Calculated properties

transition-state theory on r2SCAN+rVV10 predicts that the reaction O-H* + WF6 → O-WF5* + HF at a full inhibitor layer of acetic acid (bound by AcOH + OH* → C2H3O2* + H2O; 5.4 per nm²) on a-Al₂O₃ (7.2 OH/nm²) (1.11 nm² supercell, gas pressure 10 Pa) (remark: not checked against measurements; an unconfirmed saddle; one patch of a glass that a learned potential made; the reference layer relaxed to a lower form; the slab has a lower form; with estimated vibrations) has an E_a(from adsorbed state, 400 °C) in the Arrhenius rate law of 2.47 eV, a log10 of the pre-exponential factor for the reaction from the adsorbed state in s⁻¹ at 400 °C of 13.3, a log10 of the rate constant from the adsorbed state in s⁻¹ at 400 °C of -5.2 and a log10 of the reaction probability at 400 °C of -19.6.
transition-state theory on optB88-vdW//r2SCAN+rVV10 gives the reaction N-H* + HfCp(NMe2)3 → N-Hf(C5H5)(NMe2)2* + HNMe2 (HfCp(NMe2)3 = (cyclopentadienyl)tris(dimethylamido)hafnium) at a full inhibitor layer of hexafluoroacetylacetone (enol) (bound by Hhfac + NH2* → C5HO2F6* + NH3; 1.7 per nm²), less one molecule per cell, on amorphous Si₃N₄ film surface with NH₂ and NH site densities of 4.3 and 4.3 nm⁻², respectively (1.16 nm² supercell, gas pressure 10 Pa) (remark: not checked against measurements; its edge-sharing tetrahedra may be unusually reactive; one patch of a glass that a learned potential made; the slab has a lower form; with estimated vibrations) an E_a(from adsorbed state, 250 °C) in the Arrhenius rate law of 0.65 eV, a log10 of the rate constant from the adsorbed state in s⁻¹ at 250 °C of 4.8, a log10 of the rate constant of the reverse reaction in s⁻¹ at 250 °C of 9.4 and a log10 of the reaction probability at 250 °C of -1.9.
transition-state theory on optB88-vdW//r2SCAN+rVV10 gives the reaction CoCp(CO)2 → C7H4CoO2* + H* (by C-H scission; CoCp(CO)2 = dicarbonyl(cyclopentadienyl)cobalt) at a full inhibitor layer of butanethiol (bound by BuSH → C4H9S* + ½ H2; 5.7 per nm²), less one molecule per cell, on bare Ru(0001) (1.57 nm² cell, gas at 10 Pa) (remark: not checked against measurements; with estimated vibrations) an E_a(from adsorbed state, 250 °C) in the Arrhenius rate law of 0.85 eV, a log10 of the rate constant from the adsorbed state in s⁻¹ at 250 °C of 3.5, a log10 of the rate constant of the reverse reaction in s⁻¹ at 250 °C of 8.4 and a log10 of the reaction probability at 250 °C of -7.6.
transition-state theory on rev-vdW-DF2//r2SCAN+rVV10 gives the reaction MoOF4 → MoOF3* + F* at a full inhibitor layer of butanethiol (bound by BuSH → C4H9S* + ½ H2; 5.9 per nm²) on pristine Mo(110) (1.54 nm² supercell, gas pressure 10 Pa) (remark: not checked against measurements; from a constrained structure, not a true saddle; its electronic state is in doubt; the adsorbed precursor is ionized, so this holds only at about one per cell; the inhibitors move aside, over an unknown barrier; the top may be a constrained point on the way into the layer; with estimated vibrations) an E_a(from adsorbed state, 400 °C) in the Arrhenius rate law of 1.86 eV, a log10 of the rate constant from the adsorbed state in s⁻¹ at 400 °C of -1.7 and a log10 of the forward turnover frequency in s⁻¹ at 400 °C, neglecting the reverse reaction of -6.8.
transition-state theory on rev-vdW-DF2//r2SCAN+rVV10 predicts that the reaction O-H* + HfCp(OMe)3 → O-Hf(C5H5)(OMe)2* + MeOH (HfCp(OMe)3 = (cyclopentadienyl)trimethoxohafnium) at a full inhibitor layer of (dimethylamino)trimethylsilane (bound by SiMe3(NMe2) + H* → SiC3H9* + C2H7N; 2.8 per nm²) on a-SiO₂ (4.1 OH/nm²) (1.45 nm² supercell, gas pressure 10 Pa) (remark: not checked against measurements; one patch of a glass that a learned potential made; the slab has a lower form; with estimated vibrations) has an E_a(from adsorbed state, 250 °C) in the Arrhenius rate law of 1.41 eV, a log10 of the rate constant from the adsorbed state in s⁻¹ at 250 °C of -6.4, a log10 of the rate constant of the reverse reaction in s⁻¹ at 250 °C of 10.4 and a log10 of the reaction probability at 250 °C of -20.2.
transition-state theory on r2SCAN+rVV10 gives the reaction [C5H7O2]* + AlMe2(OiPr) → Me* + [C5H7O2]AlMe(OiPr)* (AlMe2(OiPr) = isopropoxodimethylaluminium) at a full inhibitor layer of acetylacetone (enol) (bound by Hacac → C5H7O2* + ½ H2; 2.7 per nm²) on pristine Cu(111) (1.48 nm² supercell, gas pressure 10 Pa) (remark: not checked against measurements; from a constrained structure, not a true saddle; with estimated vibrations) an E_a(from adsorbed state, 250 °C) in the Arrhenius rate law of 0.19 eV, a log10 of the pre-exponential factor for the reaction from the adsorbed state in s⁻¹ at 250 °C of 13.1, a log10 of the rate constant from the adsorbed state in s⁻¹ at 250 °C of 11.2 and a log10 of the reaction probability at 250 °C of 0.0.
transition-state theory on ωB97M-V//r2SCAN+rVV10 predicts that the reaction OH* + AcOH → OAc* + H2O (AcOH = acetic acid) on a-TiO₂ (4.1 OH/nm²) (1.46 nm² supercell, gas pressure 10 Pa) (remark: r2SCAN+rVV10 missed its lab check on sticking probabilities; one patch of a glass that a learned potential made) has an E_a(from adsorbed state, 250 °C) in the Arrhenius rate law of 0.20 eV, a log10 of the rate constant from the adsorbed state in s⁻¹ at 250 °C of 10.7, a log10 of the rate constant of the reverse reaction in s⁻¹ at 250 °C of 11.7 and a log10 of the reaction probability at 250 °C of 0.0.
transition-state theory on optB88-vdW//r2SCAN+rVV10 gives the reaction MoCl4* + H2 → MoHCl3* + HCl on amorphous HfO₂ substrate with 6.7 OH sites per square nanometer bearing the surface-bound MoCl₄ and Cl fragments of a dissociated MoCl₅ molecule (1.19 nm² supercell, gas pressure 10 Pa) (remark: not checked against measurements; one patch of a glass that a learned potential made) an E_a(from adsorbed state, 250 °C) in the Arrhenius rate law of 1.10 eV, a log10 of the rate constant from the adsorbed state in s⁻¹ at 250 °C of 0.0, a log10 of the rate constant of the reverse reaction in s⁻¹ at 250 °C of 10.7, a k_B T² d ln k_des/dT for the gaseous product at 250 °C of 0.45 eV, a base-10 logarithm of the product desorption rate constant in s⁻¹ at 250 °C of 10.8 and a log10 of the reaction probability at 250 °C of -13.7.
transition-state theory on rev-vdW-DF2//r2SCAN+rVV10 predicts that the reaction AlEt3 → C6H14Al* + H* (by C-H scission; AlEt3 = triethylaluminium) at a full inhibitor layer of (dimethylamino)trimethylsilane (bound by SiMe3(NMe2) → SiC5H14N* + ½ H2; 2.0 per nm²) on pristine W(110) (1.48 nm² supercell, gas pressure 10 Pa) (remark: not checked against measurements; from a constrained structure, not a true saddle; the top may be a constrained point on the way into the layer; with estimated vibrations) has an E_a(from adsorbed state, 250 °C) in the Arrhenius rate law of 0.86 eV, a log10 of the rate constant from the adsorbed state in s⁻¹ at 250 °C of 3.8, a log10 of the rate constant of the reverse reaction in s⁻¹ at 250 °C of 2.7 and a log10 of the reaction probability at 250 °C of -9.2.
transition-state theory on optB88-vdW//r2SCAN+rVV10 gives the reaction [C2H5S]* + Ru(tmm)(CO)3 → [C2H5S]Ru(tmm)(CO)2* + CO (Ru(tmm)(CO)3 = tricarbonyl(trimethylenemethane)ruthenium) at a full inhibitor layer of ethanethiol (bound by EtSH → C2H5S* + ½ H2; 5.0 per nm²) on bare TiN(100) (1.78 nm² cell, gas at 10 Pa) (remark: not checked against measurements; an unconfirmed saddle; its electronic state is in doubt; other bonds change too; with estimated vibrations) an E_a(from adsorbed state, 250 °C) in the Arrhenius rate law of 1.97 eV and a log10 of the rate constant from the adsorbed state in s⁻¹ at 250 °C of -7.7.
transition-state theory on optB88-vdW//r2SCAN+rVV10 gives the reaction [C2H5O]* + HfCl4 → Cl* + [C2H5O]HfCl3 at a full inhibitor layer of ethanol (bound by EtOH + OH* → C2H5O* + H2O; 5.6 per nm²), less one molecule per cell, on Cu₂O(100) model of the Cu native oxide, with 5.6 bridging OH sites per nm² (1.43 nm² supercell, gas pressure 10 Pa) (remark: not checked against measurements; from a constrained structure, not a true saddle; with estimated vibrations) an E_a(from adsorbed state, 250 °C) in the Arrhenius rate law of 0.88 eV, a log10 of the rate constant from the adsorbed state in s⁻¹ at 250 °C of 4.6 and a log10 of the reaction probability at 250 °C of -4.2.